compound & symmetry & method & DD-r²SCANH direct–fundamental gap difference Eg,dir − Eg [eV] \\
\hline
Al₃VO₇ & C2 & DD-r²SCANH & 0.00 \\
lithium tetrabromogallate (LiGaBr₄) & P2₁/c & DD-r²SCANH with spin-orbit coupling & 0.00 \\